Computed values

Task: estimate the LC-ωPBE-D3(BJ)/SMD//B3LYP-D4 result for the aqueous-phase hydrolysis of the Si-O linkage by H3O⁺ in the Si(OH)3-OSiH3 cluster representing SiO2 (with 4 extra explicit water molecules and 1 M etchant, via an associative route) (remark: this method missed its lab check; probably too high, as the hydronium must stay beside the bond).
Answer: Δ‡G at 25 °C (greatest increase from the reactants or any preceding local minimum) 82.1 kJ mol⁻¹ and log10 of the reaction rate per bond in 1/s from the Eyring equation at 25 °C with 1 M etchant -1.6

Q: What does ωB97M-V/SMD//B3LYP-D4 give for the aqueous cleavage of the Si-O bond of SiF-O at a corner of the cage Si4O6, whose other corners bear H (a cluster model of SiO2) by water (helped by H3PO4) (with 3 extra explicit water molecules and 1 M etchant, via an associative route) (remark: this method missed its lab check)?
A: The Δ‡G at 25 °C (greatest increase from the reactants or any preceding local minimum) is 40.5 kJ mol⁻¹, the log10 of the reaction rate per bond in 1/s from the Eyring equation at 25 °C with 1 M etchant is 5.7 and the per-bond log_10(k_TST/L mol⁻¹ s⁻¹) at 25 °C in the dilute limit is 5.7.

Task: estimate the ωB97M-V/SMD//B3LYP-D4 result for the aqueous cleavage of the Si-Si bond of Si(OH)3-SiH2PH2 (a cluster model of phosphorus-doped silicon) by F⁻ (1 M etchant, 3 more waters treated explicitly, associative channel, distinct from the lowest-lying path found) (remark: this method missed its lab check).
Answer: Δ‡G at 25 °C (greatest increase from the reactants or any preceding local minimum) 46.2 kJ mol⁻¹

Q: What does ωB97M-V/SMD//B3LYP-D4 give for In-As bond oxidation in an aqueous medium with HO2⁻ as the oxidant (InAs represented by an In(OH)2(H2O)-AsH2 cluster) (3 further explicit waters, etchant at 1 mol/L, a second alternative to the lowest path found, multistep oxidation) (remark: this method missed its lab check; probably too high, as this functional overestimates saddles with a long O-O bond; the metal has fewer neighbors than in many solids, so may react far more easily than its film; the metal may hold too few waters; ωB97M-V's barriers on metals are below measured ones)?
A: The Δ‡G at 25 °C (greatest increase from the reactants or any preceding local minimum) is 121.5 kJ mol⁻¹.

Task: estimate the r²SCAN-D4/SMD//B3LYP-D4 result for Si-N bond breaking by aqueous N(CH3)4⁺/OH⁻ etchant in the Si nitride model cluster Si(NH2)(OH)2-NH2 (associative route in 1 M pre-associated etchant with 3 extra explicit solvent waters) (remark: this method missed its lab check; ωB97M-V's Si-N barriers are far below those from measured etch rates).
Answer: Δ‡G at 25 °C (greatest increase from the reactants or any preceding local minimum) 59.3 kJ mol⁻¹ and log10 of the Eyring rate constant per bond (s⁻¹) at 25 °C and 1 M preassociated etchant 2.4

Task: estimate the PBE0-D3(BJ)/SMD//B3LYP-D4 result for the attack of HF(aq) that breaks the Si–N bond of Si(OH)3-NH2 (a cluster representing silicon nitride) (with 4 extra explicit water molecules and 1 M etchant, via an associative route) (remark: this method missed its lab check; ωB97M-V's Si-N barriers are far below those from measured etch rates).
Answer: Δ‡G at 25 °C (greatest increase from the reactants or any preceding local minimum) 19.5 kJ mol⁻¹ and log10 of the reaction rate per bond in 1/s from the Eyring equation at 25 °C with 1 M etchant 9.4

Q: What does LC-ωPBE-D3(BJ)/SMD//B3LYP-D4 give for the attack of HF(aq) that breaks the Si–N bond of SiF3-NHSiF3 (a cluster representing silicon nitride) (with 3 extra explicit water molecules and 1 M etchant, via an associative route) (remark: this method missed its lab check; ωB97M-V's Si-N barriers are far below those from measured etch rates)?
A: The Δ‡G at 25 °C (greatest increase from the reactants or any preceding local minimum) is 34.3 kJ mol⁻¹ and the log10 of the reaction rate per bond in 1/s from the Eyring equation at 25 °C with 1 M etchant is 6.8.

Task: estimate the ωB97M-V/C-PCM//B3LYP-D4 result for aqueous F⁻-assisted H2O2 oxidation of the Si-Si bond of Si(SiH3)3-SiH3, a cluster model for silicon (stepwise oxidation mechanism, with 3 additional explicit waters, etchant as a preformed complex at 1 M) (remark: this method missed its lab check).
Answer: Δ‡G at 25 °C (greatest increase from the reactants or any preceding local minimum) 91.5 kJ mol⁻¹ and log10 of the Eyring rate constant per bond (s⁻¹) at 25 °C and 1 M preassociated etchant -3.2

Task: estimate the PBE0-D3(BJ)/SMD//B3LYP-D4 result for the aqueous cleavage of the In-O bond of In(OH)2(H2O)-OSn(OH)3 (a cluster model of an oxide of In, Ga, Zn or Sn, such as IGZO or ITO) by water (hydrolytic cleavage in neat water with 3 additional explicit waters) (remark: this method missed its lab check; the metal has fewer neighbors than in many solids, so may react far more easily than its film; the metal may hold too few waters; ωB97M-V's barriers on metals are below measured ones; forms with a further bridge, which can be much lower, were left out).
Answer: Δ‡G at 25 °C (greatest increase from the reactants or any preceding local minimum) 42.5 kJ mol⁻¹ and log10 of the per-bond transition state theory rate in s⁻¹ at 25 °C in pure H2O 5.4

Task: estimate the PBE0-D3(BJ)/SMD//B3LYP-D4 result for aqueous-phase scission of the gallium–nitrogen bond in GaCl2(H2O)-NHGa(OH)2(H2O) (a molecular model for GaN) by HCl (route starting with metal binding of the new group, in 1 M pre-associated etchant with 3 extra explicit solvent waters) (remark: this method missed its lab check; the metal has fewer neighbors than in many solids, so may react far more easily than its film; the metal may hold too few waters; ωB97M-V's barriers on metals are below measured ones; forms with a further bridge, which can be much lower, were left out).
Answer: Δ‡G at 25 °C (greatest increase from the reactants or any preceding local minimum) 71.0 kJ mol⁻¹ and log10 of the Eyring rate constant per bond (s⁻¹) at 25 °C and 1 M preassociated etchant 0.3

Q: What does PBE0-D3(BJ)/SMD//B3LYP-D4 give for the aqueous AlCl2(H2O)-AsH2 + OH⁻ reaction (Al–As cleavage, AlAs cluster model) (hydrolysis in 1 M etchant with 3 extra explicit solvent waters) (remark: this method missed its lab check; the metal has fewer neighbors than in many solids, so may react far more easily than its film; the metal may hold too few waters; ωB97M-V's barriers on metals are below measured ones)?
A: The Δ‡G at 25 °C (greatest increase from the reactants or any preceding local minimum) is 43.1 kJ mol⁻¹ and the log10 of the reaction rate per bond in 1/s from the Eyring equation at 25 °C with 1 M etchant is 5.2.

Task: estimate the ωB97M-V/SMD//B3LYP-D4 result for the aqueous oxidation of the Ga-As bond of Ga(OH)2(H2O)-AsH2 (a cluster model of GaAs) by H2O2 with H3O⁺ (3 further explicit waters, etchant at 1 mol/L, its parts already together, multistep oxidation) (remark: this method missed its lab check; probably too high, as this functional overestimates saddles with a long O-O bond; the metal has fewer neighbors than in many solids, so may react far more easily than its film; the metal may hold too few waters; ωB97M-V's barriers on metals are below measured ones).
Answer: Δ‡G at 25 °C (greatest increase from the reactants or any preceding local minimum) 105.9 kJ mol⁻¹ and log10 of the Eyring rate constant per bond (s⁻¹) at 25 °C and 1 M preassociated etchant -5.8

Q: What does ωB97M-V/C-PCM//B3LYP-D4 give for the aqueous cleavage of the Si-N bond of SiF3-N(CH3)2 (a cluster model of SiCN) by H3PO4 (3 further explicit waters, etchant at 1 mol/L, an alternative to the lowest path found, associative path) (remark: this method missed its lab check; ωB97M-V's Si-N barriers are far below those from measured etch rates)?
A: The Δ‡G at 25 °C (greatest increase from the reactants or any preceding local minimum) is 77.3 kJ mol⁻¹.

Q: What does PBE0-D3(BJ)/SMD//B3LYP-D4 give for the oxidative attack of H2O2 on the Al–Sb bond of the Al(OH)2(H2O)–SbH2 cluster model of AlSb in water (1 M etchant, +3 explicit H2O, multi-step oxidation) (remark: this method missed its lab check; the metal has fewer neighbors than in many solids, so may react far more easily than its film; the metal may hold too few waters; ωB97M-V's barriers on metals are below measured ones)?
A: The Δ‡G at 25 °C (greatest increase from the reactants or any preceding local minimum) is 33.7 kJ mol⁻¹ and the log10 of the reaction rate per bond in 1/s from the Eyring equation at 25 °C with 1 M etchant is 6.9.

Q: What does r²SCAN-D4/SMD//B3LYP-D4 give for the Si(CH2CH2CF3)(OH)2-OSiH3 + HF Si-O bond-cleavage step in water, on a cluster model of a low-κ film or silane monolayer (1 M etchant, 3 more waters treated explicitly, associative channel, distinct from the lowest-lying path found) (remark: this method missed its lab check)?
A: The Δ‡G at 25 °C (greatest increase from the reactants or any preceding local minimum) is 59.0 kJ mol⁻¹.

Q: What does r²SCAN-D4/SMD//B3LYP-D4 give for the aqueous cleavage of the Si-O bond of Si(CH3)(OH)2-OH (a cluster model of a low-k organosilicate) by water (3 further explicit waters, in pure water, associative path) (remark: this method missed its lab check)?
A: The Δ‡G at 25 °C (greatest increase from the reactants or any preceding local minimum) is 102.0 kJ mol⁻¹ and the log10 of the per-bond transition state theory rate in s⁻¹ at 25 °C in pure H2O is -5.1.